| Formula | System | Functional | Remark | Net Ru growth per cycle (400 °C) [atoms/nm²] |
|---|---|---|---|---|
| thermal ALD of Ru on Ru(10-15) using Ru(p-cymene)(CHD) and H2O | doses: 10 Pa for 2 s then 100 Pa for 10 s, with 5 s purges, chd: 1,3-cyclohexadiene, cymene: p-cymene | a mean-field microkinetic model on RPBE//rev-vdW-DF2 (worse than guessing on published processes) | this model missed its lab check; every site acts as a step edge in the model; the precursor already loosens a ligand as it lands; the model has no sink for the precursor's carbon, so any that stays limits growth; unlimited, CVD-like growth from an endless supply of gas, with solid C favoured | 17000 |